crystal, theory, computed band gap [eV], experiment
C54-TiSi2, revPBE, 0.00, "band gap 0 eV (face-centred orthorhombic, a metal, no gap)"